Computed values

Q: What does r2SCAN+rVV10 give for a surface Cu atom (bonded to 9 Cu, and to Hf of the adsorbate; 0.2 Å below the adsorbate-free surface's top heavy atom) beside intact adsorbed HfCl4 on bare (111)-oriented copper surface (at a coverage of 1.14/nm²)?
A: The shortest bond length Cu-Cu is 2.40 Å, the longest bond length Cu-Cu is 2.59 Å and the bond length Cu-Hf (to the adsorbate) is 2.50 Å.

Q: What does rev-vdW-DF2 give for the reaction BC* → B* + C* on Si-terminated MnP-type RhSi(011) (axes b < a < c) (remark: this method missed its lab check; only an estimate, as no saddle converged)?
A: The activation barrier from the adsorbed reactant is 1.90 eV.

Task: estimate the HSE06-D3(BJ)//r2SCAN+rVV10 result for methoxo(methyl)bis(methylcyclopentadienyl)hafnium adsorbed on a full inhibitor layer of acetic acid (bound by AcOH + OH* → C2H3O2* + H2O; 6.7 per nm²), less one molecule per cell, on amorphous HfO₂ surface with an OH density of 6.7 nm⁻² (in-plane cell area 1.19 nm²) (remark: not checked against measurements; one patch of a glass that a learned potential made).
Answer: molecular adsorption energy (negative if bound) -0.84 eV

Q: What does r2SCAN-D4//ωB97X-D3(BJ) give for the gas-phase dissociative electron attachment e⁻ + Te(SH)2 → Te(SH)⁻ + SH (remark: not checked against measurements)?
A: The thermochemical threshold energy at 0 K is 0.22 eV.

Task: estimate the LDA result for wz-GaN:Li,Zr with 2.08% Li and 4.17% Zr as percentages of all cation sites (stress-free, Ga₄₅Zr₂LiN₄₈ SQS supercell, one configuration) (remark: not checked against measurements).
Answer: longitudinal sound speed along c at open circuit 7.78 km/s

Task: estimate the RPBE on r2SCAN+rVV10 geometries result for Cr adatom on a free-standing 1T-SnS₂ monolayer containing a single top-layer S vacancy (remark: the same calculation in r2SCAN+rVV10 missed its lab check).
Answer: energy relative to the free atom (at the transition state for passing through) -2.08 eV and energy relative to an adatom on the pristine sheet (at the transition state for passing through) 0.84 eV

Task: estimate the r2SCAN+rVV10 result for a C atom (in C4H10AlO; bonded to 3 H and C; one of 2 alike) of reacted AlMe2(OiPr) (split into C4H10AlClO (with Cl from the slab, with no bond to the surface) and CH3 (on Si)) on Si(100)-(2×1), with one Cl on each dimer atom (coverage 0.85 per nm²) (remark: other products may be lower).
Answer: bond length C-H 1.09 Å, bond length C-C 1.52 Å and height above the adsorbate-free surface's top heavy atom 3.2 Å

Task: estimate the r2SCAN on r2SCAN+rVV10 geometries result for a surface O atom (bonded to 3 Al; level with the surface's top heavy atom; one of 10 alike) of clean (11̄02)-oriented α-Al₂O₃ surface.
Answer: Bader charge of O (ground state) -1.64 e and Bader charge of O (with the core hole, counting its charge) -0.92 e